Simulation summary

compound & symmetry & theory & result \\
\hline
tetragonal TaPt$_{6}$Sn & P4/mmm, No. 123 & BEEF-vdW & volume 16.7 Å³/atom \\
ZrZnGa & C2/m & DFT (PBEsol) & lowest optical phonon at the zone centre (negative if imaginary) 65.85 cm⁻¹; electron-phonon coupling constant λ 0.241; electrons' mean free path at 300 K 8.257 nm \\